LAK predicts that the Si_i^{0} defect in Ti2Zr3Si3 (space group P6_3/mcm, hexagonal) (32-atom cell, chemical potentials of the pure elements) (remark: doubtful: it includes the strain energy of another functional's geometry) has an energy of formation of 1.10 eV.
AM05 predicts that the Ti_Nb^{0} defect in NbTiCN (space group P4/mmm, tetragonal) (32-atom cell, chemical potentials of the pure elements) (remark: doubtful: it includes the strain energy of another functional's geometry) has an energy of formation of -1.01 eV.
GGA-PBE gives the v_Pb^{0} defect (site 2 of 3) in SnPb6Se7 (space group I4/mmm, tetragonal) (28-atom cell, chemical potentials of the pure elements) (remark: doubtful) an energy of formation of 2.37 eV.
PET-OMAD-S (machine-learned potential) gives a neutral Se-on-Mo antisite in TaMoS2Se2 (space group P3m1) (24-atom cell, from the pure elements) (remark: doubtful: it includes the strain energy of another functional's geometry) an energy of formation of 4.83 eV.
PET-OMat-S (machine-learned potential) predicts that the v_Te^{0} defect (site 3 of 4) in MoWSe2Te2 (space group P3m1, trigonal) (36-atom cell, chemical potentials of the pure elements) (remark: doubtful: it includes the strain energy of another functional's geometry) has an energy of formation of 2.08 eV.
PET-OMat-S (machine-learned potential) predicts that a neutral Cd interstitial in CdZnSSe (space group Pmm2) (32-atom cell, from the pure elements) has an energy of formation of 2.59 eV.
vdW-DF-cx gives a neutral S vacancy (site 2 of 4) in WMoS4 (space group R3m) (24-atom cell, from the pure elements) (remark: doubtful: it includes the strain energy of another functional's geometry) an energy of formation of 3.51 eV.
GGA-PBEsol gives the Nb_W^{0} defect in WNbSi4 (space group Cmmm, orthorhombic) (36-atom cell, chemical potentials of the pure elements) an energy of formation of -0.30 eV.
LDA predicts that the O_i^{0} defect in Be4Se3S (space group P-43m, cubic) (64-atom cell, chemical potentials of the pure elements) (remark: doubtful: it includes the strain energy of another functional's geometry) has an energy of formation of -1.14 eV.
PBE+D3(BJ) predicts that the v_Sb^{0} defect (6-fold site) in Bi2SbTe3 (space group P3m1, trigonal) (36-atom cell, chemical potentials of the pure elements) has an energy of formation of 1.72 eV.
PBE+D3 gives the v_F^{0} defect (site 2 of 3) in ZnMg3F8 (space group Immm, orthorhombic) (36-atom cell, chemical potentials of the pure elements) (remark: doubtful: it includes the strain energy of another functional's geometry) an energy of formation of 6.03 eV.
GGA-PBEsol gives the v_Sn^{0} defect (site 1 of 2) in Sn3HfO8 (space group C222, orthorhombic) (36-atom cell, chemical potentials of the pure elements) an energy of formation of 12.55 eV.